DFT results

Calculations on Sn-alloyed polar Pca2₁ Hf₀.₅Zr₀.₅O₂ with Sn on 6.25% of cation sites (film orientation (001), biaxial strain +2%, alloy model: one Hf₁₅Zr₁₅Sn₂O₆₄ SQS, domain state: single, tensor axes: 1 = long axis, 3 = P direction from the fluorite reference) with PBEsol (remark: not checked against measurements) yield a piezoelectric constant e33 of -2.33 C/m², a piezoelectric constant e31 of -3.47 C/m², a piezoelectric constant e32 of -2.12 C/m², a piezoelectric constant e15 of -0.63 C/m² and a piezoelectric constant e24 of 0.47 C/m². Calculations on Sc-doped wurtzite GaN with Sc on 16.7% of cation sites ((0001) film, -1% biaxial strain, one Ga₄₀Sc₈N₄₈ SQS, single-domain) with LDA (remark: not checked against measurements) yield a piezoelectric constant e33 of 1.01 C/m², a piezoelectric constant e31 of -0.58 C/m², a piezoelectric constant e15 of -0.36 C/m² and a piezoelectric constant e31,f of a clamped film of -0.96 C/m². Calculations on Ti-alloyed polar Pca2₁ Hf₀.₅Zr₀.₅O₂ with Ti on 3.12% of cation sites (0 GPa, Zr₁₆Hf₁₅TiO₆₄ quasirandom supercell, single configuration, single domain, 1-axis on the long axis, 3-axis on the polarization vector as defined from cubic fluorite) with r²SCAN+rVV10 (remark: not checked against measurements) yield a piezoelectric constant e33 of -1.66 C/m², a piezoelectric constant e31 of -2.00 C/m², a piezoelectric constant e32 of -1.87 C/m², a piezoelectric constant e15 of -0.34 C/m² and a piezoelectric constant e24 of 0.68 C/m². Calculations on wurtzite Al₀.₇₅Sc₀.₂₅N co-doped with Mg (8.33% of cation sites) and Zr (8.33% of cation sites) (zero pressure, one Al₂₈Sc₁₂Zr₄Mg₄N₄₈ SQS, single-domain state) with HSE06 (remark: not checked against measurements) yield a piezoelectric constant e33 of 2.78 C/m², a piezoelectric constant e31 of -0.74 C/m², a piezoelectric constant e15 of -0.25 C/m² and a piezoelectric constant e31,f of a clamped film of -2.70 C/m². With PBEsol, we obtain for the wurtzite polymorph of Zn₀.₆₇Mg₀.₃₃O with Se substituting for 8.33 of every 100 anions (zero pressure, one Zn₃₂Mg₁₆O₄₄Se₄ SQS, single-domain state) (remark: not checked against measurements) a piezoelectric constant e33 of 1.34 C/m², a piezoelectric constant e31 of -0.56 C/m², a piezoelectric constant e15 of -0.44 C/m² and a piezoelectric constant e31,f of a clamped film of -1.24 C/m². With PBEsol, we obtain for Gd-doped wurtzite AlN with Gd on 33.3% of cation sites ((0001) film, -3% biaxial strain, one Al₃₂Gd₁₆N₄₈ SQS, single-domain) (remark: not checked against measurements) a piezoelectric constant e33 of 1.08 C/m², a piezoelectric constant e31 of -0.87 C/m², a piezoelectric constant e15 of -0.80 C/m² and a piezoelectric constant e31,f of a clamped film of -1.37 C/m². Calculations on wurtzite GaN with Gd on 41.7% of the cation sites (stress-free, one quasi-random Ga28Gd20N48 cell, single domain) with PBEsol (remark: not checked against measurements) yield a piezoelectric constant e33 of 1.68 C/m², a piezoelectric constant e31 of -0.59 C/m², a piezoelectric constant e15 of -0.35 C/m² and a piezoelectric constant e31,f of a clamped film of -1.58 C/m². With PBEsol, we obtain for the wurtzite polymorph of Al₀.₇₅Sc₀.₂₅N with P substituting for 4.17 of every 100 anions (zero pressure, one Al₃₆Sc₁₂P₂N₄₆ SQS, single-domain state) (remark: not checked against measurements) a piezoelectric constant e33 of 2.14 C/m², a piezoelectric constant e31 of -0.66 C/m², a piezoelectric constant e15 of -0.26 C/m² and a piezoelectric constant e31,f of a clamped film of -1.72 C/m². Calculations on wurtzite AlN with 18.8% Mg on the cation sublattice compensated by V_N on 6.25% of N sites (zero pressure, one Al₃₉Mg₉N₄₅ SQS, single-domain state) with LDA (remark: not checked against measurements) yield a piezoelectric constant e33 of 2.04 C/m², a piezoelectric constant e31 of -0.60 C/m², a piezoelectric constant e15 of -0.35 C/m² and a piezoelectric constant e31,f of a clamped film of -1.52 C/m². Calculations on La-doped wurtzite AlN with La on 33.3% of cation sites ((0001) film, -3% biaxial strain, one Al₃₂La₁₆N₄₈ SQS, single-domain) with LDA (remark: not checked against measurements; functionals disagree widely) yield a piezoelectric constant e33 of 0.68 C/m². With PBEsol, we obtain for polar orthorhombic (Pca21) ZrO2 with Si on 6.25% of the cation sites and uncompensated vacancies on 3.12% of the O sites (stress-free, one quasi-random Zr30Si2O62 cell, single domain, axis 1 the long one and 3 along the polarization as counted from fluorite) (remark: not checked against measurements) a piezoelectric constant e33 of -1.26 C/m², a piezoelectric constant e31 of -1.06 C/m², a piezoelectric constant e32 of -1.09 C/m², a piezoelectric constant e15 of -0.12 C/m² and a piezoelectric constant e24 of 0.77 C/m². Calculations on Al- and Nb-codoped o-HfO₂ (Pca2₁), Al at 3.12% and Nb at 3.12% of the cation sublattice (0 GPa, Hf₃₀AlNbO₆₄ quasirandom supercell, single configuration, single domain, 1-axis on the long axis, 3-axis on the polarization vector as defined from cubic fluorite) with r2SCAN (remark: not checked against measurements) yield a piezoelectric constant e33 of -1.41 C/m², a piezoelectric constant e31 of -2.37 C/m², a piezoelectric constant e32 of -1.63 C/m², a piezoelectric constant e15 of -0.41 C/m² and a piezoelectric constant e24 of 0.67 C/m². Calculations on wurtzite GaN with Zn on 16.7% of the cation sites and Sn on 16.7% of the cation sites (stress-free, one quasi-random Ga32Zn8Sn8N48 cell, single domain) with r2SCAN (remark: not checked against measurements) yield a piezoelectric constant e33 of 0.87 C/m², a piezoelectric constant e31 of -0.46 C/m², a piezoelectric constant e15 of -0.31 C/m² and a piezoelectric constant e31,f of a clamped film of -0.70 C/m². With r²SCAN+rVV10, we obtain for wurtzite Al0.67Sc0.33N with Hf on 18.8% of the cation sites and compensating vacancies on 6.25% of the cation sites (stress-free, one quasi-random Al20Sc16Hf9N48 cell, single domain) (remark: not checked against measurements) a piezoelectric constant e33 of 5.17 C/m², a piezoelectric constant e31 of -0.91 C/m², a piezoelectric constant e15 of -0.04 C/m² and a piezoelectric constant e31,f of a clamped film of -6.39 C/m². With r2SCAN, we obtain for polar orthorhombic Hf₀.₅Zr₀.₅O₂ (space group 29) with cation-site Gd at 12.5% and compensating O vacancies on 3.12% of the O sublattice (0 GPa, Hf₁₄Zr₁₄Gd₄O₆₂ quasirandom supercell, single configuration, single domain, 1-axis on the long axis, 3-axis on the polarization vector as defined from cubic fluorite) (remark: not checked against measurements) a piezoelectric constant e33 of -0.67 C/m², a piezoelectric constant e31 of -0.38 C/m², a piezoelectric constant e32 of -1.13 C/m², a piezoelectric constant e15 of 0.14 C/m² and a piezoelectric constant e24 of 0.70 C/m². With r²SCAN+rVV10, we obtain for wurtzite Al₀.₆₇Sc₀.₃₃N co-doped with Ca (2.08% of cation sites) and Hf (2.08% of cation sites) (zero pressure, one Al₃₀Sc₁₆HfCaN₄₈ SQS, single-domain state) (remark: not checked against measurements) a piezoelectric constant e33 of 2.59 C/m², a piezoelectric constant e31 of -0.72 C/m², a piezoelectric constant e15 of -0.25 C/m² and a piezoelectric constant e31,f of a clamped film of -2.46 C/m². With r2SCAN, we obtain for ZrO₂ (polar orthorhombic, Pca2_1) co-doped with Gd on 12.5% and Ge on 6.25% of cation sites, with charge-compensating vacancies on 3.12% of the O sublattice (0 GPa, Zr₂₆Gd₄Ge₂O₆₂ quasirandom supercell, single configuration, single domain, 1-axis on the long axis, 3-axis on the polarization vector as defined from cubic fluorite) (remark: not checked against measurements; the polar phase is strongly distorted; functionals disagree widely) a piezoelectric constant e33 of -0.50 C/m². Calculations on the ferroelectric orthorhombic phase of ZrO₂ with 12.5% Ce on cation sites, the dopants in a cluster of adjacent sites (0 GPa, relaxed Zr₂₈Ce₄O₆₄ supercell, single domain, 1-axis on the long axis, 3-axis on the polarization vector as defined from cubic fluorite) with HSE06 (remark: not checked against measurements) yield a piezoelectric constant e33 of -1.46 C/m², a piezoelectric constant e31 of -1.87 C/m², a piezoelectric constant e32 of -1.76 C/m², a piezoelectric constant e15 of -0.25 C/m² and a piezoelectric constant e24 of 0.63 C/m². Calculations on B-doped wurtzite AlN with B on 6.25% of cation sites (zero pressure, one Al₄₅B₃N₄₈ SQS, single-domain state) with HSE06 (remark: not checked against measurements) yield a piezoelectric constant e33 of 1.47 C/m², a piezoelectric constant e31 of -0.57 C/m², a piezoelectric constant e15 of -0.27 C/m² and a piezoelectric constant e31,f of a clamped film of -0.99 C/m². With PBEsol, we obtain for o-HfO₂ (Pca2₁, polar) ((011) film, +2% biaxial strain, single domain, axis 1 = long axis, axis 3 ∥ P (fluorite reference)) (remark: not checked against measurements) a piezoelectric constant e33 of -1.60 C/m², a piezoelectric constant e31 of -2.76 C/m², a piezoelectric constant e32 of -1.77 C/m², a piezoelectric constant e15 of -0.53 C/m² and a piezoelectric constant e24 of 0.59 C/m². With PBEsol, we obtain for polar orthorhombic HfO₂ (space group 29) with cation-site Sr at 3.12% and compensating O vacancies on 1.56% of the O sublattice (0 GPa, Hf₃₁SrO₆₃ quasirandom supercell, single configuration, single domain, 1-axis on the long axis, 3-axis on the polarization vector as defined from cubic fluorite) (remark: not checked against measurements) a piezoelectric constant e33 of -1.32 C/m², a piezoelectric constant e31 of -1.44 C/m², a piezoelectric constant e32 of -1.48 C/m², a piezoelectric constant e15 of -0.23 C/m² and a piezoelectric constant e24 of 0.59 C/m². With LDA, we obtain for La-doped wurtzite AlN with La on 16.7% of cation sites ((0001) film, -2% biaxial strain, one Al₄₀La₈N₄₈ SQS, single-domain) (remark: not checked against measurements) a piezoelectric constant e33 of 1.08 C/m², a piezoelectric constant e31 of -0.75 C/m², a piezoelectric constant e15 of -0.79 C/m² and a piezoelectric constant e31,f of a clamped film of -1.13 C/m². With r2SCAN, we obtain for wurtzite AlN co-doped with Be (12.5% of cation sites) and Hf (12.5% of cation sites) (zero pressure, one Al₃₆Be₆Hf₆N₄₈ SQS, single-domain state) (remark: not checked against measurements) a piezoelectric constant e33 of 2.24 C/m², a piezoelectric constant e31 of -0.74 C/m², a piezoelectric constant e15 of -0.18 C/m² and a piezoelectric constant e31,f of a clamped film of -1.74 C/m². With r²SCAN+rVV10, we obtain for HfO₂ (polar orthorhombic, Pca2_1) co-doped with Y on 3.12% and Sc on 3.12% of cation sites, with charge-compensating vacancies on 1.56% of the O sublattice (0 GPa, Hf₃₀YScO₆₃ quasirandom supercell, single configuration, single domain, 1-axis on the long axis, 3-axis on the polarization vector as defined from cubic fluorite) (remark: not checked against measurements) a piezoelectric constant e33 of -1.27 C/m², a piezoelectric constant e31 of -1.36 C/m², a piezoelectric constant e32 of -1.30 C/m², a piezoelectric constant e15 of -0.19 C/m² and a piezoelectric constant e24 of 0.62 C/m².